Simulation summary

When W-site P at the commensurate WSi<sub>2</sub>(110)/TaN(0001) heterointerface, with tetragonal WSi<sub>2</sub> and Ta-terminated TaN of WC type (substituting on the most open W site, one solute atom per 0.71 nm², matched at 4:9 surface cells, rotated by 0.2°, TaN strained by 3.1% and 2.3%) is calculated with r2SCAN (remark: not checked against measurements; an idealized interface, with no sites tried inside the TaN), the segregation energy relative to a substitutional site in bulk WSi<sub>2</sub> (negative = favorable segregation) is -3.76 eV.